Formula  Space group  Theory  Result
CsAgGa2Cl8  P-3  r²SCAN+rVV10  hole mass (in the ab plane) 7.8 m_e; hole mass (along c) 12 m_e
orthorhombic InBiSe  Pnma  r²SCAN+rVV10  hole mass (along a) 0.54 m_e; hole mass (along c) 0.63 m_e; hole mass (along b) 0.65 m_e
monoclinic C5H6O4S3  C2/c  r²SCAN+rVV10  hole mass (along c) 0.76 m_e; hole mass (along b) 1.1 m_e
TiNbO4  I41md  r²SCAN+U  hole mass (in the ab plane) 3.1 m_e
monoclinic Rb4Te2S5  Cm  r²SCAN+rVV10  hole mass (along b) 6.9 m_e; hole mass (at 3° from the normal to the bc plane) 17 m_e
TlTbW2O8  C2/c  r²SCAN  hole mass (along b) 1.3 m_e; hole mass (at 5° from [10−1]) 1.5 m_e; hole mass (at 21° from [101]) 1.8 m_e
trigonal Mo2MgBaO8  P-3m1  r²SCAN  hole mass (in the ab plane) 2.4 m_e
triclinic PdTeBr2  P-1  r²SCAN+rVV10  hole mass (at 31° from [11−1]) 0.56 m_e; hole mass (at 13° from [1−10]) 1.7 m_e; hole mass (at 7° from [101]) 4.0 m_e
monoclinic C18H16FNO2  P21  r²SCAN+rVV10  hole mass (along b) 9.0 m_e; hole mass (along a) 21 m_e
monoclinic HfBaH6  P2/c  r²SCAN  hole mass (at 6° from a) 0.59 m_e; hole mass (at 6° from the normal to the ab plane) 1.1 m_e; hole mass (along b) 2.2 m_e
monoclinic USc2K3Se6  C2/m  r²SCAN+rVV10  hole mass (along b) 13 m_e; hole mass (along a) 14 m_e
monoclinic CoNaPO4  P21/c  r²SCAN+U  hole mass (at 2° from a) 9.0 m_e
Ca2MgFe(CO3)4  P-1  r²SCAN+U  hole mass (along a) 28 m_e
triclinic W2NCl8  P-1  r²SCAN+U+rVV10  hole mass (at 8° from c) 1.6 m_e; hole mass (at 7° from the normal to the ac plane) 6.2 m_e; hole mass (at 5° from a) 28 m_e
trigonal WZrCaO6  P-31c  r²SCAN  hole mass (in the ab plane) 4.4 m_e; hole mass (along c) 6.7 m_e
triclinic C14H12ClNO2  P-1  r²SCAN+rVV10  hole mass (at 11° from [01−1]) 3.4 m_e; hole mass (at 27° from [1−1−1]) 12 m_e; hole mass (at 8° from a) 15 m_e